First-principles data

compound  symmetry  case  functional  remark  result
MnIr<sub>3</sub>  #139  spins up-up-down  LDA  doubtful  energy relative to the ferromagnetically initialized state -27.23 meV per Mn atom
NbPdSi  #62  +2.4% biaxial strain in the (010) plane, other dimensions held  r2SCAN  doubtful  energy relative to the unstrained structure 22.41 meV/atom